DFT results

Compound & Space group & System & Method & Remark & Result \\
\hline
Ca2AsH & P4/nmm & (001) surface, 8.1 Å film & DFT (r2SCAN) & - & E$_{vac}$ − E$_{VBM}$ 3.14 eV \\
IrNiSi(110) surface & F-43m, No. 216 & 3.8 Å film & DFT (r2SCAN) & - & γ$_{surf}$ 2.35 J/m² \\
In$_{3}$Bi$_{3}$Se$_{8}$ & R-3m, No. 166 & Si$_{\mathrm{Bi}}$ center, 1 in 6 & r²SCAN+SOC & - & DOS within ~0.4 eV of E$_{F}$ 0.266 states/eV per atom \\
ZrAgZn$_{2}$(110) surface & Fm-3m, No. 225 & 4.5 Å film & PET-OMat-S (machine-learned potential) & - & γ$_{surf}$ 1.08 J/m² \\
Al2CS & I-42d & - & DFT (r2SCAN) & - & mean atomic volume 15.2 A^3/atom \\
Sc$_{3}$Ir$_{3}$Ge$_{2}$Si & P31m, No. 157 & Cu$_{\mathrm{Ir}}$ center, 1 in 9 & HSE03+SOC & - & DOS within ~0.4 eV of E$_{F}$ 0.299 states/eV per atom \\
TiPd2Cd & P4/mmm & - & PET-OMat-S (machine-learned potential) & - & mean atomic volume 16.7 A^3/atom \\
Cu2ZnGeS2Te2 & Fmm2, no. 42 & - & DFT (r2SCAN) & - & calculated VBM–CBM gap 0.00 eV \\
SnSi$_{2}$Ge$_{3}$ & P-4m2, No. 115 & Sb$_{\mathrm{Ge}}$ center (site 2 of 4), 1 in 12 & SevenNet-l3i5 (machine-learned potential) & - & substitutional energy 0.58 eV \\
TiNi5 & Cmmm & - & DFT (r2SCAN) & - & mean atomic volume 11.1 A^3/atom \\
HfTaSn$_{2}$S$_{8}$ & C2/m, No. 12 & Ge$_{\mathrm{Sn}}$ center, 1 in 4 & HISS+SOC & - & DOS within ~0.4 eV of E$_{F}$ 0.163 states/eV per atom \\
CsZnBr3 & C2/m & - & DFT (LDA) & doubtful: it relaxed to a cell whose proportions differ from the given one's by over 8%; without LO-TO splitting & highest optical phonon frequency at Γ 254 cm-1 \\
CaIn$_{2}$Ga$_{2}$ & I4/mmm, No. 139 & neutral V$_{\mathrm{In}}$ center, 25-atom cell, from the pure elements & r²SCAN+D3(BJ)-ATM & - & formation energy E$_{f}$ 0.44 eV \\
SrBi$_{2}$O$_{6}$ & P-31m, No. 162 & Ti$_{\mathrm{Bi}}$ center, 1 in 6 & DFT-PBEsol & - & substitutional energy -4.62 eV \\
MgY$_{2}$(110) surface & P4/mmm, No. 123 & 7.8 Å film & DFT (r2SCAN) & - & work function 3.21 eV \\
GeSi$_{3}$(100) surface & Pmmn, No. 59 & 5.8 Å film, hydrogen-capped & DFT (r2SCAN) & - & calculated direct band gap 1.741 eV \\
Mn$_{2}$Hf$_{3}$S$_{8}$ & C2/m, No. 12 & - & hybrid DFT (HSE06) & - & mass per unit volume 5.325 g cm⁻³; mean nearest-neighbour distance 2.494 Å; unit-cell edge length b 7.291 Å; cell length c 6.399 Å; β angle of the conventional unit cell 96.73 deg; mean interatomic distance between hafnium and its 6 nearest neighbouring atoms 2.535 Å \\
Na$_{5}$WNO$_{4}$ & Cmc2$_{1}$, No. 36 & - & SG4 & - & calculated widest gap in the density of states around E$_{F}$ 3.115 eV; calculated electronic gap between occupied and empty levels 3.115 eV \\
B2 ScAg & Pm-3m & (110) surface, 9.6 Å film & DFT-PBEsol & - & γ$_{surf}$ 1.28 J/m² \\
TiPt$_{2}$Cu & P4/mmm, No. 123 & - & optB88-vdW & doubtful: it includes the strain energy of another functional's geometry & ΔH$_{f}$ -0.72 eV/atom \\
Ni2Ge & P63/mmc & Ga substituting for Ge, 1 in 12 & DFT (r2SCAN) & - & DOS within ~0.4 eV of E$_{F}$ 0.554 states/eV per atom \\
Ca$_{5}$Ge$_{3}$O & Fmmm, No. 69 & - & hybrid DFT (HSE06) & - & DOS within ~0.4 eV of E$_{F}$ 0.430 states/eV per atom \\
Ba$_{2}$Au$_{5}$As$_{3}$ & P-4m2, No. 115 & - & hybrid DFT (HSE06) & doubtful: it includes the strain energy of another functional's geometry & ΔH$_{f}$ -0.50 eV/atom \\
Sr2CaGa2Ge2 & Immm & (010) surface, 6.9 Å film & r²SCAN-L & doubtful: it includes the strain energy of another functional's geometry & γ$_{surf}$ 0.92 J/m² \\